Simulation summary

At the binary-encounter-Bethe (BEB) theory on G0W0 levels//ωB97X-D3(BJ) level, gaseous NMe2 (name: dimethylaminyl radical) (remark: not checked against measurements) shows a total electron ionization cross section at 10 eV of 0.00887 Å², a total electron ionization cross section at 12 eV of 0.291 Å², a total electron ionization cross section at 15 eV of 0.883 Å², a total electron ionization cross section at 20 eV of 2.62 Å², a total electron ionization cross section at 30 eV of 5.35 Å² and a total electron ionization cross section at 50 eV of 7.68 Å².
According to binary-encounter-Bethe (BEB) theory on Hartree-Fock orbitals with an ωB97M-V threshold, gaseous Co(CF3)(CO)3 (name: tricarbonyl(trifluoromethyl)cobalt) (remark: not checked against measurements; its ionization threshold is unsure; a ground state's spin is unsure) has a total electron ionization cross section at 10 eV of 0.107 Å², a total electron ionization cross section at 12 eV of 0.262 Å², a total electron ionization cross section at 15 eV of 0.699 Å², a total electron ionization cross section at 20 eV of 2.01 Å², a total electron ionization cross section at 30 eV of 6.35 Å² and a total electron ionization cross section at 50 eV of 11.3 Å².
According to binary-encounter-Bethe (BEB) theory on Hartree-Fock orbitals with an ωB97M-V threshold, gaseous Co(OH) (name: hydroxocobalt) (remark: not checked against measurements; its ionization threshold is unsure; spin-contaminated) has a total electron ionization cross section at 10 eV of 0.375 Å², a total electron ionization cross section at 12 eV of 0.741 Å², a total electron ionization cross section at 15 eV of 1.43 Å² and a total electron ionization cross section at 20 eV of 2.48 Å².
According to binary-encounter-Bethe (BEB) theory on G0W0 levels//ωB97X-D3(BJ), gaseous MoCl2(NH2) (name: amidodichloromolybdenum) (remark: not checked against measurements) has a total electron ionization cross section at 10 eV of 0.176 Å², a total electron ionization cross section at 12 eV of 0.765 Å², a total electron ionization cross section at 15 eV of 3.06 Å², a total electron ionization cross section at 20 eV of 6.72 Å², a total electron ionization cross section at 30 eV of 11.3 Å² and a total electron ionization cross section at 50 eV of 14.8 Å².